Q: What does LDA give for GaYO$_3$ (P4mm, no. 99) (on the lattice of BiGaO3)?
A: The hole mass (harmonic mean over directions) is 0.984 m_e.